## CoPt2Ni2Si4 [P3m1], -0.5% uniaxial strain along [0001]
PBE results
average transverse strain: 0.091 %

## trigonal In3Ga3Al2As8 [P3m1], under biaxial strain of +2.4% in the (0001) plane, other dimensions fixed
PBE results
E_strained − E_unstrained: 12.20 meV atom⁻¹
average of the two in-plane principal stresses (tension taken as positive): 3.045 GPa

## SnSeTe, freestanding sheet, lattice parameters set to MoSeTe values
RPBE results
remark: doubtful
DOS near EF (about ±0.2 eV): 0.552 states/eV per atom

## trigonal ZrMoN2 [P-3m1], at a pressure of 7.5 GPa
PBEsol results
a-axis length: 2.910 Å
unit-cell parameter c: 5.782 Å
crystal density: 8.428 g/cm³
avg. NN distance rNN: 2.191 Å

## Ga2SiTe [P3m1], -1% biaxial strain in the (0001) plane
LDA results
E_strained − E_unstrained: 2.383 meV atom⁻¹
average of the two in-plane principal stresses (tension taken as positive): -1.546 GPa

## tetragonal In3PSb2 [I-4m2]
PBE results
GH: 21.75 GPa
polycrystalline Young's modulus (Hill): 55.73 GPa
second-order elastic constant C11: 75.93 GPa
second-order elastic constant C12: 19.43 GPa
second-order elastic constant C13: 32.26 GPa
second-order elastic constant C33: 61.90 GPa

## tetragonal SrAg2Si2 [I4/mmm]
PBE+D3 results
DOS near EF (about ±0.2 eV): 0.285 states/eV per atom

## cubic perovskite yttrium monoaluminate
PBE results
formation enthalpy: -3.17 eV/atom
experiment: YAlO3 (perovskite, Pnma): formation enthalpy -1813.4 kJ/mol (298 K)

## trigonal WMo2N3 [P-3m1]
PET-OMAD-S (machine-learned potential) results
formation enthalpy: -0.55 eV/atom

## Ti4MoC5 [R-3m]
PET-MAD-S 1.6 (machine-learned potential) results
second-order elastic constant C44: 185.5 GPa

## tetragonal KFe2BiAs [I4mm], +2.25% biaxial strain parallel to (100)
PBEsol results
net spin moment: 0.74 Bohr magnetons per atom

## trigonal MnFe2Ni9 [P-3m1]
SevenNet-0 (machine-learned potential) results
frequency of the lowest Γ-point optical mode (negative values denote imaginary frequencies): 107.8 1/cm

## orthorhombic Ti4Si3Ge [Fmmm]
PBE results
calculated band gap: 0.00 eV

## ScH3O3 [P63/m]
B3LYP results
calculated direct band gap: 6.563 eV

## trigonal ZrPt2Se6 [P-3m1], under uniaxial strain of -1% in the [1-100] direction
GFN1-xTB (tight binding) results
remark: doubtful: it relaxed to a cell whose proportions differ from the given one's by over 8%
atomic volume: 20.2 A^3/atom

## trigonal SrInAl2As [P3m1]
MACE-MPA-0 (machine-learned potential) results
second-order elastic constant C11: 42.66 GPa
second-order elastic constant C12: 28.26 GPa
second-order elastic constant C13: 27.82 GPa
second-order elastic constant C33: 45.89 GPa
second-order elastic constant C44: 0.40 GPa